When Ba7 Bi3 O2 (No. 139) is calculated with GGA-PBEsol, the mean density of states in a window of roughly ±0.4 eV centred on E$_{F}$ is 0.452 states/eV per atom.
We ran optPBE-vdW on Sb2 Se3 Sn6 Te1 (No. 2) and found that its mean density of states in a window of roughly ±0.4 eV centred on E$_{F}$ is 0.493 states/eV per atom.
We ran r2SCAN+SOC on Ca1 Ge2 La1 Pd4 (No. 187) and found that its mean density of states in a window of roughly ±0.4 eV centred on E$_{F}$ is 0.533 states/eV per atom.
When Ag2 As1 Se4 Sn1 (No. 1) is calculated with r2SCAN+rVV10, the mean density of states in a window of roughly ±0.4 eV centred on E$_{F}$ is 0.377 states/eV per atom.
When a neutral B interstitial defect ($\mathrm{B_{i}}$) in Hf5 N6 Ti1 (No. 155) (48-site supercell) is calculated with vdW-DF2, the mean density of states in a window of roughly ±0.4 eV centred on E$_{F}$ is 0.296 states/eV per atom.
We ran BLYP on B1 Mn2 (No. 140) and found that its mean density of states in a window of roughly ±0.4 eV centred on E$_{F}$ is 0.997 states/eV per atom.
We ran mBEEF on Nb-site Mg ($\mathrm{Mg_{Nb}}$) in A15 Nb$_{3}$Ge (Mg doping level: 16.7%) and found that its mean density of states in a window of roughly ±0.4 eV centred on E$_{F}$ is 0.685 states/eV per atom.
When Pd1 Pt14 Ru1 (No. 123) is calculated with GGA-PBEsol, the mean density of states in a window of roughly ±0.4 eV centred on E$_{F}$ is 1.464 states/eV per atom.
When Sn-site Ga ($\mathrm{Ga_{Sn}}$) in Si7 Sn1 (No. 11) (1 in every 8 substituted) is calculated with GFN1-xTB (tight binding), the mean density of states in a window of roughly ±0.4 eV centred on E$_{F}$ is 0.130 states/eV per atom.
We ran DFT-LDA on Ba1 Ca1 Sr3 Zn1 (No. 139) and found that its mean density of states in a window of roughly ±0.4 eV centred on E$_{F}$ is 1.050 states/eV per atom and its enthalpy of mixing ΔH$_{mix}$ from the P4/mmm end members Ba$_{4}$CaZn and Sr$_{4}$CaZn is -8.075 meV atom⁻¹.
We ran r2SCAN+rVV10 on Fe-site Cr ($\mathrm{Cr_{Fe}}$) in cubic perovskite SrFeO$_{3}$ (1 in every 7 substituted) and found that its mean density of states in a window of roughly ±0.4 eV centred on E$_{F}$ is 0.237 states/eV per atom, its spin polarization around the Fermi energy is 41.77 %, its total spin magnetic moment of the cell is 25.55 Bohr magnetons and its maximum atom-resolved spin moment is 3.361 Bohr magnetons.
We ran MS-B86bl on Zr3Ga3Al (C2/m) and found that its mean density of states in a window of roughly ±0.4 eV centred on E$_{F}$ is 0.493 states/eV per atom.
We ran optB88-vdW on Si-site Ga ($\mathrm{Ga_{Si}}$) (site 2 of 5) in C6 Ge1 Si5 Sn2 (No. 8) (Ga doping level: 20%) and found that its mean density of states in a window of roughly ±0.4 eV centred on E$_{F}$ is 0.159 states/eV per atom.
When Au-site Hg ($\mathrm{Hg_{Au}}$) in L10 AuCu (1 in every 16 substituted) is calculated with GAM (remark: doubtful: it relaxed to a cell whose proportions differ from the given one's by over 8%), the mean density of states in a window of roughly ±0.4 eV centred on E$_{F}$ is 0.283 states/eV per atom.
We ran GGA-PBEsol on a neutral Al interstitial ($\mathrm{Al_{i}}$) in Al5 Hf1 Rh2 (No. 139) (40-site supercell) and found that its mean density of states in a window of roughly ±0.4 eV centred on E$_{F}$ is 0.330 states/eV per atom.
When Pb substituting for Sn in VSnO2 (R-3m) (14.3% Pb) is calculated with HSE, the mean density of states in a window of roughly ±0.4 eV centred on E$_{F}$ is 0.097 states/eV per atom, the spin polarization around the Fermi energy is 0.18 %, the total spin magnetic moment of the cell is 13.82 Bohr magnetons and the maximum atom-resolved spin moment is 1.698 Bohr magnetons.
When Si-site Ga ($\mathrm{Ga_{Si}}$) (site 1 of 3) in C8 Nb2 Si3 W3 (No. 156) (Ga doping level: 16.7%) is calculated with GGA-PBEsol, the mean density of states in a window of roughly ±0.4 eV centred on E$_{F}$ is 0.450 states/eV per atom.
We ran HSEsol on neutral Ge on the N site ($\mathrm{Ge_{N}}$) in Ca3 Ge1 N1 (No. 221) (35-site supercell) and found that its mean density of states in a window of roughly ±0.4 eV centred on E$_{F}$ is 0.490 states/eV per atom.
When Cu5 Sc1 (No. 216) is calculated with r²SCAN, the mean density of states in a window of roughly ±0.4 eV centred on E$_{F}$ is 0.518 states/eV per atom.
When In4Al2N3AsP2 (R3) is calculated with DFT-LDA, the mean density of states in a window of roughly ±0.4 eV centred on E$_{F}$ is 0.284 states/eV per atom.
When Ga-site Al ($\mathrm{Al_{Ga}}$) in Ag2 Ga1 Ge1 Te4 (No. 82) (1 in every 4 substituted) is calculated with r2SCAN+rVV10, the mean density of states in a window of roughly ±0.4 eV centred on E$_{F}$ is 0.312 states/eV per atom.
We ran WC on Mn substituting for Fe in BaFe2Al9 (P6/mmm) (16.7% Mn) and found that its mean density of states in a window of roughly ±0.4 eV centred on E$_{F}$ is 0.560 states/eV per atom, its spin polarization around the Fermi energy is -11.26 %, its total spin magnetic moment of the cell is 2.236 Bohr magnetons and its maximum atom-resolved spin moment is 1.275 Bohr magnetons.
When Ba-site Sr ($\mathrm{Sr_{Ba}}$) in Ba1 Pt1 Zn1 (No. 194) (1 in every 8 substituted) is calculated with r2SCAN+SOC (remark: doubtful), the mean density of states in a window of roughly ±0.4 eV centred on E$_{F}$ is 0.386 states/eV per atom.
We ran r²SCAN on neutral P on the As site ($\mathrm{P_{As}}$) (site 1 of 2) in As4 P1 Se3 Y8 (No. 166) (32-site supercell) and found that its mean density of states in a window of roughly ±0.4 eV centred on E$_{F}$ is 0.285 states/eV per atom.
We ran r2SCAN+SOC on Mo1 Ta2 Ti6 (No. 147) and found that its mean density of states in a window of roughly ±0.4 eV centred on E$_{F}$ is 1.038 states/eV per atom.
When C-site O ($\mathrm{O_{C}}$) (site 2 of 2) in C2 Se1 Y2 (No. 2) (1 in every 12 substituted) is calculated with GGA-PBEsol, the mean density of states in a window of roughly ±0.4 eV centred on E$_{F}$ is 0.284 states/eV per atom.
We ran r2SCAN+rVV10+SOC on Te-site Cl ($\mathrm{Cl_{Te}}$) (site 1 of 2) in As1 La4 Te3 (No. 139) (Cl doping level: 8.33%) and found that its mean density of states in a window of roughly ±0.4 eV centred on E$_{F}$ is 0.544 states/eV per atom.
We ran GGA-PBEsol on In4 Rh3 (No. 166) and found that its mean density of states in a window of roughly ±0.4 eV centred on E$_{F}$ is 0.475 states/eV per atom.
We ran r²SCAN on Au1 Cu1 Sn2 (No. 164) and found that its mean density of states in a window of roughly ±0.4 eV centred on E$_{F}$ is 0.312 states/eV per atom.
When hexagonal ZrP (P63/mmc) is calculated with r²SCAN, the mean density of states in a window of roughly ±0.4 eV centred on E$_{F}$ is 0.301 states/eV per atom.
When a neutral N vacancy (site 1 of 2) in Zr4AlN3 (P63/mmc) (48-atom cell) is calculated with r2SCAN+SOC, the mean density of states in a window of roughly ±0.4 eV centred on E$_{F}$ is 0.294 states/eV per atom.
We ran r²SCAN on Ge-site Zn ($\mathrm{Zn_{Ge}}$) in Cu2 Ge1 Te3 (No. 8) (1 in every 5 substituted) and found that its mean density of states in a window of roughly ±0.4 eV centred on E$_{F}$ is 0.284 states/eV per atom.